{"formula": "CdZnO2", "sg": "P3m1", "xc": "BLYP", "volume per atom [A^3/atom]": 15}
{"formula": "monoclinic Li2CuTeS3I", "sg": "Cm, No. 8", "case": "+2% isotropic strain within the (010) plane", "xc": "DFT-PBE", "volume per atom [A^3/atom]": 25}
{"formula": "monoclinic Zn8S2Se3Te3", "sg": "Pm, No. 6", "case": "-1.5% isotropic strain within the (001) plane", "xc": "Stillinger-Weber (force field)", "volume per atom [A^3/atom]": 24}
{"formula": "trigonal Al3B5N6P2", "sg": "P3m1, No. 156", "xc": "r2SCAN+rVV10", "volume per atom [A^3/atom]": 13}